| Formula | System | Method | Remark | O 1s XPS binding energy shift (initial-state approximation) referenced to the mean of all O sites in the defect-free film [eV] | Initial-state ΔBE(O 1s) vs. the same atom without the defect [eV] |
|---|---|---|---|---|---|
| amorphous InGaZnO4 (cooled at 3 K/ps) | O atom (bonded to 2 In and 2 Ga; to 2 In and 1 Ga without the defect; 3.41 Å from the defect) at interstitial H (charge -1; as a hydroxyl; nearest metals Ga at 2.4 Å, In at 2.5 Å, Zn at 2.6 Å, In at 2.6 Å and Ga at 3.5 Å) | DFT-r2SCAN | not checked against measurements; a learned potential made the glass; metals trap two of the electrons, and in HSE06 such forms are almost never as stable as charge +1; includes a lasting rearrangement of the glass; without the cell's charged background, about 0.2 eV higher per unit of positive charge; with the core hole its sign may differ | 1.07 | 1.21 |